Simulation summary

Q: What does r2SCAN+rVV10 with HSE06 band edges give for the trigonal GeO2(10-11)/orthorhombic Si2CN4(100) heterointerface?
A: The valence band discontinuity ΔE_v (positive if higher in GeO2) is -2.01 eV and the conduction band discontinuity ΔE_c (positive if higher in GeO2) is -2.35 eV.

Task: estimate the r2SCAN+rVV10 with HSE06 band edges result for Immm Na2PtO2(001) on Fm-3m PbTe(100).
Answer: valence band discontinuity ΔE_v (positive if higher in Na2PtO2) -0.61 eV

Q: What does r2SCAN+rVV10 with HSE06 band edges give for the orthorhombic YCuS2(001)/tetragonal BaS3(101) heterointerface?
A: The valence band discontinuity ΔE_v (positive if higher in YCuS2) is -0.69 eV and the conduction band discontinuity ΔE_c (positive if higher in YCuS2) is -0.49 eV.

Task: estimate the r2SCAN+rVV10 with HSE06 band edges result for the orthorhombic Ba2ZnSb2(010)/X1-La2SiO5(100) heterointerface.
Answer: valence band discontinuity ΔE_v (positive if higher in Ba2ZnSb2) 4.13 eV and conduction band discontinuity ΔE_c (positive if higher in Ba2ZnSb2) -1.50 eV

Q: What does r2SCAN+rVV10 with HSE06 band edges give for R-3 MnTiO3(01-12) on I-42d ZnGeP2(100)?
A: The valence band discontinuity ΔE_v (positive if higher in MnTiO3) is -1.37 eV and the conduction band discontinuity ΔE_c (positive if higher in MnTiO3) is 0.12 eV.

Q: What does r2SCAN+rVV10 with HSE06 band edges give for Fm-3m RbF(100) on I-42m Cu2WS4(001)?
A: The valence band discontinuity ΔE_v (positive if higher in RbF) is -1.20 eV and the conduction band discontinuity ΔE_c (positive if higher in RbF) is 4.24 eV.

Q: What does r2SCAN+rVV10 with HSE06 band edges give for P63mc CdSe(0001)A on R-3m TlSbTe2(0001)?
A: The valence band discontinuity ΔE_v (positive if higher in CdSe) is -1.30 eV.

Q: What does r2SCAN+rVV10 with HSE06 band edges give for the hexagonal K3P(10-10)/hexagonal GaN(11-20) heterointerface?
A: The valence band discontinuity ΔE_v (positive if higher in K3P) is 1.88 eV and the conduction band discontinuity ΔE_c (positive if higher in K3P) is -0.45 eV.

Q: What does r2SCAN+rVV10 with HSE06 band edges give for the tetragonal Si3Ge(112) [diamond structure (110)]/HfO2(010) (Pbca) heterointerface?
A: The valence band discontinuity ΔE_v (positive if higher in Si3Ge) is 5.01 eV and the conduction band discontinuity ΔE_c (positive if higher in Si3Ge) is -0.17 eV.

Q: What does r2SCAN+rVV10 with HSE06 band edges give for Fd-3m C(110) on F-43m InP(110)?
A: The valence band discontinuity ΔE_v (positive if higher in C) is 0.16 eV and the conduction band discontinuity ΔE_c (positive if higher in C) is 4.08 eV.

Q: What does r2SCAN+rVV10 with HSE06 band edges give for the cubic BeS(110)/orthorhombic OsP2(010) heterointerface?
A: The valence band discontinuity ΔE_v (positive if higher in BeS) is -1.60 eV and the conduction band discontinuity ΔE_c (positive if higher in BeS) is 1.10 eV.

Q: What does r2SCAN+rVV10 with HSE06 band edges give for the cubic Li3Sb(110)/cubic ScPdSb(110) heterointerface?
A: The valence band discontinuity ΔE_v (positive if higher in Li3Sb) is -0.45 eV and the conduction band discontinuity ΔE_c (positive if higher in Li3Sb) is 0.18 eV.

Q: What does r2SCAN+rVV10 with HSE06 band edges give for Pna21 CdP2(100) on R-3m Ba3P2O8(01-15)?
A: The valence band discontinuity ΔE_v (positive if higher in CdP2) is 3.02 eV and the conduction band discontinuity ΔE_c (positive if higher in CdP2) is -1.92 eV.

Q: What does r2SCAN+rVV10 with dielectric-dependent hybrid r2SCAN band edges give for Fd-3m Ge(110) on P-4m2 InGaP2(112) [zincblende (110)], fit 2 (remark: not checked against measurements)?
A: The valence band discontinuity ΔE_v (positive if higher in Ge) is 0.96 eV and the conduction band discontinuity ΔE_c (positive if higher in Ge) is -0.32 eV.

Task: estimate the r2SCAN+rVV10 with HSE06 band edges result for the stannite Cu2CdSnTe4(101)/chalcopyrite AgGaTe2(101) heterointerface.
Answer: valence band discontinuity ΔE_v (positive if higher in Cu2CdSnTe4) 0.30 eV and conduction band discontinuity ΔE_c (positive if higher in Cu2CdSnTe4) -0.25 eV

Q: What does r2SCAN+rVV10 with HSE06 band edges give for the β-SiB3(100)/tetragonal FeGa3(001) heterointerface?
A: The valence band discontinuity ΔE_v (positive if higher in SiB3) is -0.75 eV and the conduction band discontinuity ΔE_c (positive if higher in SiB3) is 0.52 eV.